CdSnSb2 in P3m1 by SevenNet-0 (machine-learned potential) => volume 37 Å³ per atom
Sr3HfTiO7 in I4mm, +1.2% biaxial strain in the (001) plane by DFT-LDA => calculated smallest direct gap 2.016 eV
SbBP2 in P3m1 by GGA-PBEsol => density of states within about 0.2 eV of the Fermi level 0.247 states/eV per atom, mean Fermi velocity 11.81 10⁵ m/s
As8Te9 in R-3m, -1% equibiaxial strain in (0001) by PBE+D3(BJ) => lattice constant a 3.986 Å, lattice constant c 95.92 Å, density 6.596 g/cm³, mean distance to the nearest neighbour 2.818 Å, shortest distance from As to its first shell of neighbours 2.618 Å, longest distance from As to its first shell of neighbours 2.956 Å
HfSi4C3Ge2 in R3m by rev-vdW-DF2 => density of states within about 0.2 eV of the Fermi level 0.270 states/eV per atom
CuMnO2 in C2/m, applied [001]–[010] shear of +5.4% by HSE06 hybrid DFT (remark: not the ground state) => magnetic moment 1.0 μB per atom
KSbO2 in R-3m by MACE-MPA-0 (machine-learned potential) => bulk modulus 72 GPa
MgCuNF in P3m1 by SevenNet-0 (machine-learned potential) => lowest optical phonon at the zone centre (negative if imaginary) -124.8 cm⁻¹
trigonal LiNbO3, applied [1-100]–[0001] shear of +2.25% by GGA-PBE => energy relative to the unstrained cell 0.797 meV/atom, shear stress 1.046 GPa, hole mass (harmonic mean over directions) 2.323 m_e
Ag in Fm-3m by rev-vdW-DF2 => density of states within about 0.2 eV of the Fermi level 0.268 states/eV per atom, mean Fermi velocity 14.12 10⁵ m/s
Si5C4Ge in R3m by PET-OMAD-S (machine-learned potential) => formation energy 0.0 eV per atom
wurtzite AlSb, +0.8% equibiaxial strain in (0001) by GW (G₀W₀@PBE) => calculated band gap 1.4 eV; vs experimental value: unstrained AlSb (phase not stated): band gap = 1.6 eV (indirect, conduction minimum at X)
V3Mn3Sn2 in Pm, +2% uniaxial deformation along [010] by GGA-PBEsol (remark: doubtful) => volume 14 Å³ per atom
WMo2Si6 in C222, -3% uniaxial deformation along [010] by GGA-PBEsol => energy relative to the unstrained cell 16.64 meV/atom, uniaxial stress, positive in tension -13.80 GPa
In2Al5 in C2/m by DFT-LDA => volume 19 Å³ per atom
Sr2MgReO6 in Fm-3m by r2SCAN meta-GGA => bulk modulus 147 GPa